First-principles data

In₈Te₂Se₅S (Pm, monoclinic), free-standing 2D crystal, 2 layers; PBE+D3(BJ) (remark: doubtful); ionization potential 5.48 eV
(112̄0) CdMgSe₂ surface (P3m1, trigonal), 8.5 Å film; DFT-PBEsol; electron affinity 4.01 eV
(100) rutile IrO₂ surface, 4.5 Å film; DFT-PBE; work function 6.00 eV
BiSb (P2₁/m, monoclinic); LAK (remark: doubtful: it includes the strain energy of another functional's geometry); formation energy 0.05 eV/atom
(100) MoW₂Si₆ surface (Fmmm, orthorhombic), 6.8 Å film; DFT-r2SCAN; density of states within about 0.2 eV of the Fermi level 0.631 states/eV per atom
InGa2P3 (Imm2); DFT-r2SCAN; theoretical smallest direct gap 1.813 eV
Al₃Ba₃SiGe₂ (R32, rhombohedral), Zn at the Si position, 1 in 4; DFT-PBE; density of states within about 0.4 eV of the Fermi level 0.526 states/eV per atom
(112̄0) Ca₂BaSb₂ surface (P3̄m1, trigonal), 7.6 Å film; DFT (LDA); surface energy 0.71 J/m2
HgGeSe₂ (Pmn2₁, orthorhombic); DFT-HSE06 (remark: doubtful: the k-points may have missed a band edge, or a crossing of bands); theoretical band gap 1.01 eV
(010) MoWSi₄ surface (Cmmm, orthorhombic), 11.7 Å film; DFT-PBE (remark: doubtful: it includes the strain energy of another functional's geometry); surface energy 2.45 J/m2
BiSbSTe₂, free-standing 2D crystal; DFT-PBEsol; lattice constant a 4.158 Å; lattice constant b 7.221 Å; height between the outermost atoms 6.936 Å
Ti₂FeMnO₆ (R3, rhombohedral), Co at the Mn position, 1 in 4; DFT-r2SCAN; density of states within about 0.4 eV of the Fermi level 0.231 states/eV per atom; net spin moment of the cell 0.000 μB; largest spin moment on one atom 3.716 μB
GaAlCdSe₄ (I4̄, tetragonal); PET-OMAD-S+D3(BJ) (machine-learned potential); volume 24.0 Å³/atom
(110) TiHfSi₄ surface (F222, orthorhombic), 6.3 Å film; DFT-PBEsol; ionization potential 4.08 eV
TaGaTe₄ (P2/m, monoclinic), free-standing 2D crystal, 3 layers; DFT-r2SCAN; theoretical band gap 0.00 eV
Rh2Cu (I4/mcm), (101) surface, 9.1 Å film; DFT-PBE; surface energy 1.53 J/m2
(100) Ba₃Ge₂ surface (P4₃2₁2, tetragonal), 6.2 Å film; DFT-PBE (remark: doubtful: it includes the strain energy of another functional's geometry); surface energy 0.39 J/m2
NiMnF₄ (Cmmm, orthorhombic), neutral F self-interstitial, 24-atom cell, from the pure elements; WC (remark: doubtful: it includes the strain energy of another functional's geometry); formation energy -1.49 eV
r-BN, free-standing 2D crystal, 2 layers; rSCAN (remark: doubtful); electron affinity 1.03 eV [experiment: BN (cubic, F-43m): electron affinity = -0.3 eV]
vacancy-ordered double perovskite SnRb₂Cl₆; DFT-PBEsol; density 3.249 g/cm³; mean distance to the nearest neighbour 2.695 Å; lattice constant a 10.09 Å; mean distance from Rb to its 12 nearest neighbours 3.568 Å [experiment: a = 10.12 Å (K2PtCl6 type (J11))]
(101̄0) Al₄Li₅ surface (P3̄m1, trigonal), 7.7 Å film; SevenNet-0 (machine-learned potential); surface energy 0.79 J/m2
Mg₂SrCO, (112̄0) thin film, about 8 Å thick (on the ordered crystal's own axes), with Pb for the outermost Sr; DFT-PBEsol; ionization potential 3.92 eV
Mn5Si3-type Ta₅Si₃, neutral missing Si atom, 32-atom cell, Ta-rich; DFT-r2SCAN; formation energy 2.13 eV
(100) Co₂GeSi surface (P2₁, monoclinic), 9.0 Å film; DFT-PBEsol; work function 4.59 eV